Simulation summary

With HISS, we obtain for a slab cut parallel to the (100) plane of Co2SnZr2 (roughly 11 angstroms thick, using the ordered phase's crystallographic axes, outermost cobalt atoms replaced by iridium) a vacuum work function of 3.4 eV. Calculations on a (010) slab of LiNaSe2Zn [C2/m] (d_slab = 8.1 Å) with HSE12+SOC yield a calculated energy gap of 3.0 eV. Calculations on Hf5Se8Zr [P1] with r2SCAN meta-GGA yield a theoretical density of 8.717 g/cm^3, an average distance from each atom to its closest neighbor of 2.668 Å, an a-axis lattice constant of 7.279 Å, a b of 7.347 Å, a unit-cell parameter c of 7.428 Å and a mean bond length at the Zr site for 6-fold coordination of 2.769 Å. Calculations on a sheet of ScPoBr [Pmmn] (1 layer) with BEEF-vdW yield an enthalpy of formation of -1.3 eV per atom. With r²SCAN-L, we obtain for Pd8Te [I4/mmm] a DOS within ~0.2 eV of EF of 1.044 states/eV per atom. Calculations on a Gd dopant on a Ta site (14-fold site) in SeTa2 [P4/nmm] (sublattice concentration 1/16) with HSE06+D3(BJ) yield a DOS within ~0.4 eV of EF of 0.361 states/eV per atom and a spin polarisation in the vicinity of the Fermi level of -0.82 %. With DFT (PBEsol), we obtain for Heusler TiCo2Al [Fm-3m] a calculated energy gap of 0.0 eV. Calculations on a neutral Se-on-Te antisite defect in Cd4SSeTe2 [Pmm2] (supercell size: 32 atoms, reference: pure elements) with DFT (PBEsol) yield a defect formation energy of -0.4 eV.